## tetragonal NaAlTe2 [I-42d]
HISS results
band gap calculated with HISS: 3.46 eV
offset of the lowest direct gap above the band gap calculated with HISS: 0.00 eV